First-principles data

HSE06 run on cubic AuPbSb [F-43m] (remark: doubtful) finished: density of states within about 0.4 eV of the Fermi level = 0.218 states/eV per atom
HSE03 run on cubic SeTa3 [Pm-3n] (remark: without LO-TO splitting) finished: top optical phonon = 246 cm-1
PET-OMat-S (machine-learned potential) run on Ta2VN3 [Ima2] finished: energy of formation = -1.08 eV/atom
AM05 run on tetragonal NbPdSi [I4mm] finished: energy of formation = -0.51 eV/atom
TM run on tetragonal AlGaSe5 [I-4] (remark: doubtful) finished: hole mass (harmonic mean over directions) = 0.568 m_e
LDA (VWN) run on cubic CuGaSn [F-43m] finished: density of states within about 0.2 eV of the Fermi level = 0.365 states/eV per atom, mean Fermi velocity = 11.74 10⁵ m/s
rev-vdW-DF2 run on Ag2CdSnSe4 [I-42m] finished: computed band gap = 0.00 eV
r²SCAN+D3(BJ) run on rhombohedral aluminum monotelluride (AlTe) [R3m], at p = 3 GPa finished: change in volume = -8.776 %